| crystal | space group | system | method | remark | result |
|---|---|---|---|---|---|
| TlRb2I3 | #71 | +0.75% equibiaxial strain in (001) | HSE06 | - | longest Tl bond length in the first coordination shell 3.691 Å; strain component in the direction normal to (001) -0.638 % |
| CdMgSSe | P-4m2 | - | PET-MAD-S 1.6 (machine-learned potential) | - | lowest optical phonon frequency at Γ (imaginary shown as negative) 47.12 1/cm |
| TiTaGe2Si2 | #38 | - | HSE06 | - | average DOS within approximately ±0.2 eV of the Fermi level 0.369 states/eV per atom |
| GaPdCaBa | #160 | - | r2SCAN | - | formation energy -0.55 eV atom⁻¹ |
| SnZrMg4O8 | #10 | - | HSE06+BSE | - | n at 589 nm including e–h interaction 1.956 |
| Pt3Co3MoCr2Ta3 | #2 | - | PET-OMat-S (machine-learned potential) | - | formation energy -0.27 eV atom⁻¹ |
| Os2SrO6 | #162 | - | HSE12 | without LO-TO splitting | highest Γ-point phonon frequency 703 1/cm |
| SnLaZn | #139 | at the lattice parameters of MgLaSn | r2SCAN | doubtful: the average over energy may be far from the value at the Fermi level itself, and can even change the other way | average DOS within approximately ±0.2 eV of the Fermi level 0.396 states/eV per atom |
| BaSrFeTaO6 | F-43m | - | CHGNet 0.3.0 (machine-learned potential) | not the ground state | aggregate shear-wave velocity V_S 3.153 km s⁻¹; Debye temperature from elastic constants 440.9 K |
| SnAg5 | #155 | - | optB88-vdW | doubtful: it includes the strain energy of another functional's geometry | formation energy 0.00 eV atom⁻¹ |
| Ga2Al3CuO8 | #44 | - | PBEsol+D3(BJ) | doubtful: the gap is so narrow that the bands may be inverted | directionally averaged hole effective mass (harmonic mean) 4.155 m₀ |
| BiAlCsH | #156 | - | PBEsol | - | compression modulus 24 GPa |
| Al3Co4Ti | #139 | - | PET-OMat-S (machine-learned potential) | - | formation energy -0.61 eV atom⁻¹ |
| Rb2TeO3 (rubidium tellurite) | #150 | +0.75% equibiaxial strain in (0001) | HSE06 | - | lowest optical phonon frequency at Γ (imaginary shown as negative) 52.96 1/cm |
| Ga2PtSrSi | #107 | - | r2SCAN+rVV10 | doubtful: it includes the strain energy of another functional's geometry | formation energy -0.74 eV atom⁻¹ |
| SnAgAuPd2 | #156 | at the lattice parameters of Pd2AuInSn | optB88-vdW | - | average DOS within approximately ±0.2 eV of the Fermi level 0.439 states/eV per atom |